{"formula": "SnPd5", "sg": "C2/m", "case": "(100) facet, 8.3 Å film", "xc": "r²SCAN+SOC", "vacuum work function [eV]": 4.6}
{"formula": "Pt2CoZr", "sg": "I4/mmm", "xc": "PBEsol+DMFT", "highest long-lived on-site d-electron moment in the paramagnetic (PM) phase [μB]": 1.207, "largest equal-time local magnetic moment of any d shell [μB]": 1.706}
{"formula": "Ca4La2As3O2", "sg": "I4/mmm", "case": "(101) surface, 4.4 Å film", "xc": "r²SCAN", "N(E) within ~0.2 eV of E_F [states/eV per atom]": 0.667}
{"formula": "Zn3Pt12Nb", "sg": "P4/mmm", "case": "N_i⁰, 32-atom cell, from the pure elements", "xc": "r²SCAN", "formation energy [eV]": 2.6}